Computed values

The recoil ejection of Cl from the surface of Cl-terminated Si(100)-(2×1) (one Cl per dimer atom) (kick along the outward normal to the Cl atom, which has 1 Cl-Si bond to the surface and is outermost, 1.18 nm² cell at 0 K) was studied in r2SCAN molecular dynamics (remark: this method missed its lab check on differences between elements' cohesive energies; from the kinematics of one elastic head-on hit from behind, so not a sputtering threshold), where its lowest helium ion kinetic energy that can impart the threshold recoil equals 13.8 eV, its lowest neon ion kinetic energy that can impart the threshold recoil equals 5.43 eV, its lowest argon ion kinetic energy that can impart the threshold recoil equals 5.04 eV, its lowest krypton ion kinetic energy that can impart the threshold recoil equals 6.01 eV, its lowest xenon ion kinetic energy that can impart the threshold recoil equals 7.50 eV and its threshold incident electron energy E_th for knock-on ejection equals 75.5 keV.

The recoil ejection of O from the surface of SiO₂(101) (α-cristobalite) with a surface F density of 4.9 nm⁻² (kick 25° from the outward normal at a random open azimuth to the O atom, which has 2 O-Si bonds to the surface and lies 1.42 Å below the highest atom, 1.63 nm² cell at 0 K) was studied in r2SCAN molecular dynamics (remark: not checked against measurements; from the kinematics of one elastic head-on hit from behind, so not a sputtering threshold), where its lowest helium ion kinetic energy that can impart the threshold recoil equals 21.1 eV, its lowest neon ion kinetic energy that can impart the threshold recoil equals 13.7 eV, its lowest argon ion kinetic energy that can impart the threshold recoil equals 16.5 eV, its lowest krypton ion kinetic energy that can impart the threshold recoil equals 25.1 eV, its lowest xenon ion kinetic energy that can impart the threshold recoil equals 34.9 eV and its threshold incident electron energy E_th for knock-on ejection equals 90.5 keV.